{"formula": "a 5-atom Zn cluster on Ru(0001)", "case": "lowest heaped or upright form", "xc": "r2SCAN+rVV10", "remark": "the program warned about an electronic state", "shortest Zn-Zn distance within the cluster [Å]": 2.46, "shortest distance to a surface Ru atom [Å]": 2.56, "net Bader charge on the cluster [e]": 0.66, "net Hirshfeld spin moment on the cluster [μB]": 0.0, "adhesion energy against the free cluster frozen in this shape (positive if bound) [eV]": 9.25}